With OFR2, we obtain for neutral antimony on the indium site (next to 3 P and 1 Sb) in ordered InP₀.₄As₀.₄Sb₀.₂ (Cm) (30-atom host supercell, chemical potentials taken from the elemental phases) (remark: doubtful: it includes the strain energy of another functional's geometry) a formation energy E_f of 1.82 eV. Calculations on an ultrathin sheet of Ag₂Br₆Tc (R-3) (layer number N = 1) with optB88-vdW yield an electron work function of 5.82 eV. With r2SCAN+rVV10, we obtain for germanium(II) selenide (Amm2) a lattice constant a of 3.753 Å, a lattice constant b of 9.208 Å, a unit-cell parameter c of 8.293 Å, a density of 5.271 g cm⁻³, an avg. NN distance rNN of 2.528 Å and a mean bond length at the Se site for 3-fold coordination of 2.603 Å. Experimentally, GeSe (orthorhombic, Pnma) has a density of 5.52 g/cm³. With PBEsol, we obtain for GeInMg₂Sr (I4mm) an elastic stiffness c33 of 90.30 GPa, an elastic stiffness c44 of 37.78 GPa, a Poisson's ratio (Voigt–Reuss–Hill average) of 0.211, a longitudinal wave velocity of the polycrystalline aggregate of 4.468 km/s, an isotropic aggregate VS of 2.704 km/s and a θD^el of 304.3 K. Calculations on the (11-20) surface of LiCrSe2 (R-3m) (7.3 Å film) with SevenNet-l3i5 (machine-learned potential) yield a specific surface energy of 0.61 J m⁻². With PBEsol, we obtain for CGa₃N₂PSi (Pm) a bulk modulus B0 of 153 GPa. With N12, we obtain for an ultrathin sheet of S₄Se₄Sn₃Ta (Pm) (layer number N = 1) (remark: doubtful) an electron work function of 5.22 eV. Calculations on the (010) surface plane of B₄MnNbTa (Imm2) (film thickness 6.4 Å) with HSE06 yield a magnetization M of 0.44 μB per atom. With r2SCAN+rVV10+SOC, we obtain for a zinc dopant on an aluminum site in AlLa₂Ni₄P₃ (P-4m2) (1 in every 4 substituted) a ΔE_sub of 0.46 eV. Calculations on a titanium dopant on a tantalum site in ordered Ta₀.₅Nb₀.₅W (P4/mmm) (1 in every 8 substituted) with r2SCAN yield a lattice constant a of 3.221 Å, a unit-cell parameter c of 6.457 Å, a mean dopant-site bond length (CN = 8) of 2.792 Å and a volumetric strain based on volume per atom of -0.313 %. With PET-OMat-S (machine-learned potential), we obtain for double perovskite Ca₂FeO₆Re an average volume per atom of 12.1 A^3/atom. With HISS, we obtain for neutral sulfur on the selenium site (site 2 of 2) in a sheet of S₂Se₄Zr₃ (27-atom host supercell) a conduction band minimum below the vacuum level of 4.96 eV. With r2SCAN, we obtain for a silicon dopant on an aluminum site (site 3 of 6) in Al₃GaN₃P (Cm) (1 in every 12 substituted) a ΔE_sub of 2.54 eV. With PBEsol, we obtain for ordered Ta₀.₇₅Nb₀.₂₅Mo (Im-3m) an average volume per atom of 16.3 A^3/atom. Calculations on the (11-20) surface plane of AsBaTl (P3m1) (film thickness 6.9 Å) with HSE06 (remark: doubtful: it includes the strain energy of another functional's geometry) yield a specific surface energy of 0.44 J m⁻². Calculations on the (110) surface plane of Cu₂MgY (Fm-3m) (film thickness 11.6 Å) with r2SCAN+D3(BJ)+SOC yield a specific surface energy of 1.42 J m⁻². With LDA, we obtain for the neutral selenium self-interstitial in AuNaPbSe₂ (P-1) (30-atom host supercell, chemical potentials taken from the elemental phases) (remark: doubtful: it includes the strain energy of another functional's geometry) a formation energy E_f of 0.49 eV. With HSE06, we obtain for a phosphorus dopant on a sulfur site in MoSTe (P-6m2) (1 in every 8 substituted) (remark: doubtful) a net μ_spin per cell of 0.500 μB and a highest spin magnetic moment among all atomic sites of 0.053 μB. With MACE-MPA-0 (machine-learned potential), we obtain for Ge₂HfO₈Sn (Imm2) a formation energy from the elements of -2.20 eV/atom. With PBEsol, we obtain for the (001) surface plane of Al₅Ga₂N₇ (C2/m) (film thickness 12.8 Å) a calculated electronic band gap of 1.84 eV. Calculations on Ge7Si (P-4m2) with PBEsol yield a calculated energy gap between occupied and unoccupied states of 0.164 eV. With HSE06, we obtain for a neutral I interstitial in SrHOI (P63mc) (32-atom cell, from the pure elements) a formation energy E_f of 2.31 eV. With PBEsol, we obtain for the (101) surface plane of B₂Co₂Pr (I4/mmm) (film thickness 13.2 Å) a magnetization M of 0.42 μB per atom. Calculations on K2NaYCl6 (R-3) with r2SCAN yield a calculated electronic band gap of 5.89 eV.